Calculated properties

ZrO2 (Pca2₁), single-domain (001) epitaxial film at +2% in-plane biaxial strain, 1 ∥ long axis, 3 ∥ polarization defined relative to the fluorite phase / r2SCAN+rVV10 (remark: not checked against measurements) / elastic constant C11: 258 GPa / elastic constant C22: 363 GPa / elastic constant C33: 344 GPa / elastic constant C23: 107 GPa / elastic constant C13: 70 GPa / elastic constant C12: 77 GPa
surface reaction Ni(CH3N(CH3)CH2C(CH3)O)(ads) → Ni(ads) + CH3N(CH3)CH2C(CH3)O(ads) on NiSi2(111) (Si termination) / harmonic transition-state theory on r2SCAN+rVV10//rev-vdW-DF2 (remark: the same calculation in rev-vdW-DF2 missed its lab check on barriers; the surface itself rearranges; an earlier saddle may be higher) / log10 of the forward rate constant in s⁻¹ (200 °C): 6.1 / log10 of the forward rate constant in s⁻¹ (300 °C): 7.4 / log10 of the forward rate constant in s⁻¹ (400 °C): 8.2 / log10 of the backward rate constant in s⁻¹ (300 °C, per site at unit coverages): 7.9
sinoite (disilicon dinitride oxide), oxygen vacancy defect (Vac_O), ground-state structure at each charge state q / HSE06 (remark: not checked against measurements) / relaxation volume (charge 0): -9.2 Å³ / slope of the formation energy with tensile biaxial strain in the (001) plane (charge 0): 227 meV/% / slope of the formation energy with tensile strain under uniaxial stress along [100] (charge 0): 160 meV/%
N on O's site with added F near the interface of amorphous Al2O3 on amorphous InGaZnO4, 2.5 Å into the amorphous InGaZnO4 from interface 1 / TASK (remark: one site in one model; a metastable level in HSE06; the glass itself may hold the carrier; includes a wider rearrangement of the stack; the same calculation in HSE06 missed its lab check) / transition level above valence band of amorphous InGaZnO4 (+1/0): 0.87 eV